Calculated properties

compound & symmetry & system & theory & remark & result \\
\hline
β-Si3N4(0001) with 6.0 NH2 and 6.0 NH per nm² & - & I atom (no bond to the surface; accepting 3 H bonds from N) of reacted HI (split into I (with no bond to the surface) and H (on N)), coverage 0.67 per nm² & r2SCAN on r2SCAN+rVV10 geometries & other products may be lower & ground-state partial charge on I from Bader analysis -0.77 e; final-state Bader charge of I, including the core-hole charge 0.06 e; increase in the adsorbate's Bader electron population with the core hole (an overestimate of the charge transfer) 0.18 \\
Ir(111), with a quarter layer of O in fcc hollows (2×2) & - & I atom (in HISi; bonded to Si, and to Ir of the surface) of reacted SiH2I2 (split into HISi (on Ir and O), OH (with O from the slab, with no bond to the surface) and I (on Ir)), coverage 0.98 per nm² & r2SCAN on r2SCAN+rVV10 geometries & other products may be lower & ground-state partial charge on I from Bader analysis -0.25 e; final-state Bader charge of I, including the core-hole charge 0.09 e; increase in the adsorbate's Bader electron population with the core hole (an overestimate of the charge transfer) 0.81 \\
amorphous Al2O3 with 7.2 OH per nm² & - & I atom (bonded to Hf; one of 3 alike) of intact adsorbed HfI4, coverage 0.90 per nm² & r2SCAN on r2SCAN+rVV10 geometries & one small patch, and a learned potential made the glass; the surface is metastable, as it has a lower form; a bond of the surface opens & ground-state partial charge on I from Bader analysis -0.53 e; final-state Bader charge of I, including the core-hole charge 0.12 e; increase in the adsorbate's Bader electron population with the core hole (an overestimate of the charge transfer) 0.18; difference between the highest and lowest initial-state I 3d5/2 shifts of like atoms 0.46 eV \\
ZnSe & F-43m & I on Se's site at the intrinsic stacking fault on (111), charge +1 & r²SCAN & - & QTAIM charge of I in the site adjacent to the fault plane -0.45 e; d$_{min}$(I–X) at the site nearest the fault plane, X = any neighboring atom 2.79 Å; net atomic charge of I from Bader analysis, far from the fault -0.44 e; nearest-neighbor distance of I far from the fault 2.785 Å \\
bare Rh(111) & - & I atom (bonded to 3 Rh of the surface; one of 2 alike) of reacted SiH2I2 (split into SiH (on Rh), H (on Rh) and 2 × I (on Rh)), coverage 1.01 per nm² & r2SCAN on r2SCAN+rVV10 geometries & other products may be lower & ground-state partial charge on I from Bader analysis -0.07 e; final-state Bader charge of I, including the core-hole charge 0.11 e; increase in the adsorbate's Bader electron population with the core hole (an overestimate of the charge transfer) 0.87 \\
clean Si(100)-p(2×2) surface with asymmetric dimers & - & I atom (in H2ISi; bonded to Si, and to Si of the surface) of reacted SiH2I2 (split into H2ISi (on Si) and I (on Si)), coverage 0.85 × 10¹⁴ cm⁻² & r2SCAN on r2SCAN+rVV10 geometries & other products may be lower & ground-state partial charge on I from Bader analysis -0.43 e; final-state Bader charge of I, including the core-hole charge 0.08 e; increase in the adsorbate's Bader electron population with the core hole (an overestimate of the charge transfer) 0.45 \\
Cu(111) (clean surface) & - & I atom (bonded to C, and to 2 Cu of the surface) of intact adsorbed CH3I, coverage 1.14 × 10¹⁴ cm⁻² & r2SCAN on r2SCAN+rVV10 geometries & - & ground-state partial charge on I from Bader analysis 0.08 e; final-state Bader charge of I, including the core-hole charge 0.26 e; increase in the adsorbate's Bader electron population with the core hole (an overestimate of the charge transfer) 0.82 \\
clean (110) surface of NiAl & - & I atom (in I3Ti; bonded to Ti; one of 2 alike) of reacted TiI4 (split into I3Ti (on Ni) and I (on Al and Ni)), coverage 1.08 × 10¹⁴ cm⁻² & r2SCAN on r2SCAN+rVV10 geometries & other products may be lower & ground-state partial charge on I from Bader analysis -0.51 e; final-state Bader charge of I, including the core-hole charge -0.01 e; increase in the adsorbate's Bader electron population with the core hole (an overestimate of the charge transfer) 0.72 \\
hydroxylated (-111) surface of monoclinic ZrO$_2$ with 4.5 bridging OH groups per nm² & - & I atom (no bond to the surface; accepting 3 H bonds from O) of reacted SiH2I2 (split into SiH2 (on O and Zr), I (on Zr) and I (with no bond to the surface)), coverage 0.75 × 10¹⁴ cm⁻² & r2SCAN on r2SCAN+rVV10 geometries & other products may be lower & ground-state partial charge on I from Bader analysis -0.69 e; final-state Bader charge of I, including the core-hole charge 0.09 e; increase in the adsorbate's Bader electron population with the core hole (an overestimate of the charge transfer) 0.23 \\
clean (110) surface of RuAl & - & I atom (in I3Ti; bonded to Ti, and to 2 Ru of the surface; one of 2 alike) of reacted TiI4 (split into I3Ti (on Al and Ru) and I (on Al and Ru)), coverage 1.00 × 10¹⁴ cm⁻² & r2SCAN on r2SCAN+rVV10 geometries & other products may be lower & ground-state partial charge on I from Bader analysis -0.42 e; final-state Bader charge of I, including the core-hole charge -0.03 e; increase in the adsorbate's Bader electron population with the core hole (an overestimate of the charge transfer) 0.76 \\